At the r2SCAN level, Rb3Pd4F12 in P4/mmm shows a density of 4.99 g/cm³, an energy above competing phases of 27 meV/atom and a cohesive energy of 3.53 eV/atom.

According to r2SCAN, K2PtP2 in Cmcm has a density of 4.30 g/cm³, an energy above competing phases of 247 meV/atom, a cohesive energy of 3.26 eV/atom and a states at Fermi level of 0.30 per eV per atom.

At the PBE level, Fe2Cr3S6 in P31m shows a density of 4.11 g/cm³, an energy above competing phases of 138 meV/atom, a cohesive energy of 4.19 eV/atom and a states at Fermi level of 0.53 per eV per atom.

At the r2SCAN+U level, Ac2NiCoO6 in P4/mmm shows a density of 9.25 g/cm³, an energy above competing phases of 9 meV/atom and a states at Fermi level of 0.11 per eV per atom.

At the PBE level, YTh2HO5 in P3m1 shows a density of 8.29 g/cm³, an energy above competing phases of 12 meV/atom and a cohesive energy of 7.18 eV/atom.

At the r2SCAN level, AgZnF5 in P-1 shows a density of 4.65 g/cm³, an energy above competing phases of 9 meV/atom and a cohesive energy of 3.02 eV/atom.

According to r2SCAN+rVV10, CdI2-type silicon(IV) sulfide has a density of 2.79 g/cm³, an energy above competing phases of 98 meV/atom and a cohesive energy of 4.31 eV/atom. Experimentally, SiS2 (Ibam) has a density of 2020 kg/m³ (298 K) and a cohesive energy of 4.21 eV per atom (heats of formation).

At the r2SCAN level, Eu2OI2 in Ibam shows a density of 6.19 g/cm³, an energy above competing phases of -10 meV/atom, a cohesive energy of 4.30 eV/atom and a states at Fermi level of 0.06 per eV per atom.